At the HSE06+D3(BJ) level, the neutral F interstitial (F(i)) in La2H2Cl3I in #156 (32-atom host supercell) (remark: doubtful: a hybrid seldom loses a moment, so this one has probably kept a false state from its start) shows a calculated largest energy gap near the Fermi level of 4.295 eV, a calculated HOMO-LUMO energy gap ΔEHL of 0.000 eV, a total spin magnetic moment of the cell of 0.000 Bohr magnetons and a largest on-site spin moment of 0.000 Bohr magnetons.
According to HSE06+D3, Hf2SnS5Se in #8 has a crystal density of 5.565 g/cc, a mean NN distance of 2.521 Å, an a of 13.69 Å, a b lattice parameter of 3.645 Å, a c of 8.928 Å and a cell angle beta (conventional cell) of 106.7 deg.
At the LDA level, a (110) slab of ordered Ta0.5Nb0.5W0.5Mo0.5 in #99 (4.5-Å-thick slab) shows a N(E) within ~0.2 eV of EF of 1.457 states/eV per atom.
At the r2SCAN level, ordered Al0.625Ga0.375As0.75Sb0.25 in #8 shows a cell volume per atom of 24.4 Å³/atom.
According to r2SCAN, a neutral Se vacancy (site 2 of 2) in Zn4SSe3 in I-42m (32-atom cell) has an average outward movement of the atoms coordinating the defect site of -0.088 Å and a largest atomic shift in the host crystal of 0.751 Å.
At the HSE06 level, SrMg5Te5Se in #8 shows a calculated band gap of 1.60 eV.
According to HSE06, rubidium-site potassium in Cs2RbAlCl6 in Fm-3m, cubic (1 in 4) has a calculated largest energy gap near the Fermi level of 5.990 eV and a calculated HOMO-LUMO energy gap ΔEHL of 5.990 eV.
According to PBEsol, Sc3Al3SiN5 in Cm (close pair) has an a of 11.20 Å, a b lattice parameter of 6.326 Å, a c of 9.997 Å and a minimum Si–Si separation of 2.312 Å.
According to r2SCAN+D3(BJ)-ATM, a (110) slab of V5Mo4 in #139 (12.9-Å-thick slab) has an E_vac − EF of 4.74 eV.
According to r2SCAN, a neutral N vacancy (VN) (site 5 of 7) in Ga6AlN7 in #8 (28-atom host supercell) has an average outward movement of the atoms coordinating the defect site of -0.058 Å and a largest atomic shift in the host crystal of 0.081 Å.
At the r2SCAN level, a Be atom occupying an Al lattice site (BeAl) in MoAl12 in #204 (1/48 substitution) shows an a of 7.518 Å, a ⟨d⟩ from the doped site to its 11 NNs of 2.742 Å and a relative variation of the volume per atom of -0.682 %.
According to r2SCAN, an Y atom occupying a Ca lattice site (YCa) (site 2 of 3) in SrCa6Mg2 in #123 (1/24 substitution) has a N(E) within ~0.4 eV of EF of 1.053 states/eV per atom.
At the r2SCAN+rVV10 level, a neutral Ba vacancy (VBa) in monoclinic Ba2CoSi2O7 (24-atom host supercell) shows a calculated HOMO-LUMO energy gap ΔEHL of 0.801 eV.
According to HSEsol, the neutral H interstitial (H(i)) in ordered InSe0.75S0.25 in #156 (32-atom host supercell) (remark: doubtful) has a total spin magnetic moment of the cell of 0.000 Bohr magnetons and a largest on-site spin moment of 0.000 Bohr magnetons.
According to LDA, a Cu atom occupying a Co lattice site (CuCo) (site 2 of 2) in Co3NiAl4 in #123 (1/12 substitution) (remark: doubtful: it includes the strain energy of another functional's geometry) has an energy of substitution of 0.95 eV.
At the r2SCAN level, a (11-20) slab of Zr3C2 in #166 (8.3-Å-thick slab) shows a surface energy γ of 2.63 J/m2.
According to rev-vdW-DF2, MgPd2 in #62 (remark: doubtful: it includes the strain energy of another functional's geometry) has a formation enthalpy of -0.59 eV per atom.
According to HSE06, BaYCuNiO5 in P4mm has a N(E) within ~0.4 eV of EF of 0.301 states/eV per atom.
According to r2SCAN+D4, InGa4NAs4 in #160 has a calculated HOMO-LUMO energy gap ΔEHL of 0.000 eV.
According to rVV10, a neutral I vacancy (2-fold site) in AlBrI2 in Cm (36-atom cell) has a total spin magnetic moment of the cell of 1 Bohr magnetons and a largest on-site spin moment of 0.119 Bohr magnetons.
According to r2SCAN, Zn substituting for Cu in Sc3Cu3SiGe2 in P31m (1 in 9) has an energy of substitution of 0.24 eV.
According to HSE03, Pd2AuZn in Fm-3m has a N(E) within ~0.2 eV of EF of 0.193 states/eV per atom and a mean Fermi speed of 9.549 10⁵ m/s.
According to PBEsol, the (111) surface of Li2PtH6 in Fm-3m (7.6 Å film) has an EA of 2.91 eV.
At the r2SCAN level, the (110) surface of InNiGe in F-43m (6.3 Å film) shows a surface energy γ of 1.02 J/m2.
According to r2SCAN, a (11-20) slab of Pb2CdSnSe4 in #160 (8.4-Å-thick slab) has an EA of 3.53 eV.
At the BEEF-vdW level, a (110) slab of BaHg2 in #74 (4.3-Å-thick slab) (remark: doubtful: it includes the strain energy of another functional's geometry) shows a surface energy γ of 0.38 J/m2.
According to HSE06, a Co atom occupying a Ta lattice site (CoTa) in β-TaNO (1/8 substitution) has an a of 4.985 Å, a b lattice parameter of 4.964 Å, a c of 5.124 Å, a ⟨d⟩ from the doped site to its 7 NNs of 2.009 Å and a relative variation of the volume per atom of -1.904 %.
According to PBEsol+DMFT, the (001) surface of CrGe2 in Pnma (4.1 Å film) has a calculated band gap of 0.00 eV.
At the HSE12s level, ordered Sr0.5Ca0.5NbO3 in #121 shows a N(E) within ~0.2 eV of EF of 0.255 states/eV per atom.
According to optB88-vdW, TaMoS2Se2 in #26 (remark: doubtful: it includes the strain energy of another functional's geometry) has a formation enthalpy of -0.95 eV per atom.
According to HSE06, the (11-20) surface of Ti2Mo3 in R-3m (13.2 Å film) has a calculated band gap of 0.00 eV.
According to PBEsol, N substituting for C (site 2 of 3) in Zr4Ta2C5 in C2/m (1 in 15) has an energy of substitution of -1.72 eV.